compound & symmetry & case & theory & remark & result \\
\hline
(110) ordered Mg0.2Cd0.8S surface & I-4 & terminated by half a plane of S, with Cd, S and Cd beneath & r²SCAN+rVV10 & - & surface relaxation Δz of the outer S atoms (relative to the slab center, outward positive) 0.09 Å \\
(110) tetragonal perovskite SnTiO3 surface & - & terminated by half a plane of O, with TiSnO beneath, from the bulk band edges & r2SCAN & - & VBM depth below vacuum 5.57 eV \\
o-phosphorus(V) oxide & - & oxygen monovacancy (VO), 16b (0.08 0.31 0.02), allowed μi giving the lowest defect E_form & r²SCAN with HSE06 band edges & further charges may be stable & E_f(q = +2, EF = E_VBM) -4.23 eV; E_f(q = +1, EF = E_VBM) -1.80 eV; E_f(q = 0, EF = E_VBM) 0.33 eV \\
Ti2OF5 & I4/mmm & - & r2SCAN & - & volume magnetization μ0M 0.10 T; spin polarization at the Fermi level 100 % \\